DFT results

When Mo2S3 [P21/m] is calculated with r2SCAN-L, the spin magnetic moment of Mo is 0.10 Bohr magnetons.

When red bronze KMo3O9 [C2/m] is calculated with r2SCAN+rVV10, the spin magnetic moment of Mo is 0.00 Bohr magnetons.

When MoI2 [Cmce] is calculated with r2SCAN0, the spin magnetic moment of Mo is 0.00 Bohr magnetons.

When δ3-MoN is calculated with optB86b-vdW, the spin magnetic moment of Mo is 0.00 Bohr magnetons.

When cubic GaMo4S8 is calculated with r2SCANh, the spin magnetic moment of Mo is 0.19 Bohr magnetons.

When tetragonal Mo2N is calculated with HSEsol, the spin magnetic moment of Mo is 0.00 Bohr magnetons.

We ran r2SCAN+rVV10 on MoF5 [C2/m] and found that its spin magnetic moment of Mo is 0.47 Bohr magnetons.

When Mo5Ge3 [P63/mcm] is calculated with HSEsol, the spin magnetic moment of Mo is 0.40 Bohr magnetons.

We ran GGA-PBE on tugarinovite (MoO2) and found that its spin magnetic moment of Mo is 0.00 Bohr magnetons.

We ran MS2 on Mo3Sb7 [Im-3m] and found that its spin magnetic moment of Mo is 0.00 Bohr magnetons.

When MoOCl2 [C2/m] is calculated with r2SCAN0, the spin magnetic moment of Mo is 1.01 Bohr magnetons.